Calculated properties

* Y₂TaNbSi₂ in P4̄m2: r²SCAN formation energy -0.68 eV/atom
* La₄SnPTe₂ in P2/m: GGA-PBEsol formation energy -1.41 eV/atom